- Pr-Pt-Al compound PrPtAl (Pnma): r2SCAN real part of the dielectric function at 633 nm -2.6, ε2 at 633 nm 16
- Ti-Ni-Rh-Cu compound TiNiRhCu (Pmmm): r2SCAN real part of the dielectric function at 633 nm 12, ε2 at 633 nm 57
- samarium silver arsenide (SmAgAs2) (Pnma): r2SCAN real part of the dielectric function at 633 nm 11, ε2 at 633 nm 18
- lanthanum palladium silicide (La2PdSi) (P21/m): r2SCAN real part of the dielectric function at 633 nm 1.5, ε2 at 633 nm 18
- K2Mg5Pb3 (I4/mmm): r2SCAN real part of the dielectric function at 633 nm 10, ε2 at 633 nm 27
- silver gold antimonide (Ag6Au5Sb) (C2/m): r2SCAN real part of the dielectric function at 633 nm -16, ε2 at 633 nm 11
- Ca-Pd-Al compound Ca2Pd2Al (Fdd2): r2SCAN real part of the dielectric function at 633 nm -10, ε2 at 633 nm 9.8
- HfNiRu2B (P4/mmm): r2SCAN real part of the dielectric function at 633 nm 14, ε2 at 633 nm 21
- La-Sc-Rh-Ga compound La2ScRh4Ga3 (P-4m2): r2SCAN real part of the dielectric function at 633 nm 2.3, ε2 at 633 nm 18
- Ag-Zn-Ga compound Ag6Zn2Ga3 (R-3m): r2SCAN real part of the dielectric function at 633 nm -27, ε2 at 633 nm 12
- Ce-Al compound Ce3Al (P63/mmc): r2SCAN real part of the dielectric function at 633 nm -6.3, ε2 at 633 nm 29
- ScV2Al20 (Fd-3m): r2SCAN real part of the dielectric function at 633 nm -8.1, ε2 at 633 nm 29
- Ba2CuAl (R3m): r2SCAN+rVV10 real part of the dielectric function at 633 nm -8.6, ε2 at 633 nm 8.1
- Sc-Mg compound ScMg3 (Fm-3m): r2SCAN real part of the dielectric function at 633 nm -11, ε2 at 633 nm 18
- titanium rhodium germanide (Ti2RhGe2) (C2/m): r2SCAN real part of the dielectric function at 633 nm 1.7, ε2 at 633 nm 21
- Sc-Pt-Al compound ScPt6Al (P4/mmm): r2SCAN real part of the dielectric function at 633 nm 9.5, ε2 at 633 nm 29
- yttrium iridium boride (YIr2B2) (Fddd): r2SCAN real part of the dielectric function at 633 nm 7.0, ε2 at 633 nm 9.6
- strontium magnesium platinum germanide (Sr2MgPt3Ge4) (P-4m2): r2SCAN real part of the dielectric function at 633 nm -7.2, ε2 at 633 nm 12
- calcium lanthanum carbide (CaLaC4) (C2/m): r2SCAN real part of the dielectric function at 633 nm -0.75, ε2 at 633 nm 0.55
- Nb2Ni3Cu (P63/mmc): r2SCAN real part of the dielectric function at 633 nm -11, ε2 at 633 nm 30
- MoFe3 (P4/mmm): r2SCAN real part of the dielectric function at 633 nm -1.5, ε2 at 633 nm 26
- iron boride (FeB2) (Pmmn): r2SCAN real part of the dielectric function at 633 nm 8.2, ε2 at 633 nm 15
- HfZr2InC (P4/mmm): r2SCAN real part of the dielectric function at 633 nm 15, ε2 at 633 nm 14
- Mg-Au-Bi compound Mg10AuBi4 (I4/m): r2SCAN+rVV10 real part of the dielectric function at 633 nm 11, ε2 at 633 nm 19
- vanadium boride (V3B4) (Immm): r2SCAN real part of the dielectric function at 633 nm 3.2, ε2 at 633 nm 24
- yttrium palladium silicide (YPdSi2) (Pnma): r2SCAN real part of the dielectric function at 633 nm 3.5, ε2 at 633 nm 22
- Nb-Co-Al compound NbCoAl2 (P4/mmm): r2SCAN real part of the dielectric function at 633 nm 2.9, ε2 at 633 nm 17
- Y5AuGa4 (P4/mmm): r2SCAN real part of the dielectric function at 633 nm -3.6, ε2 at 633 nm 26
- strontium manganese iridium oxide (Sr3Mn2IrO9) (P-3m1): r2SCAN+U real part of the dielectric function at 633 nm 2.3, ε2 at 633 nm 8.6
- lanthanum gallium silicide (LaGaSi) (P3m1): r2SCAN real part of the dielectric function at 633 nm 0.61, ε2 at 633 nm 18
- silver zinc gallium sulfide (Ag2ZnGaS4) (I-4): r2SCAN real part of the dielectric function at 633 nm 3.3, ε2 at 633 nm 0.88
- TiPt7Ge2 (I4/mmm): r2SCAN real part of the dielectric function at 633 nm 0.22, ε2 at 633 nm 32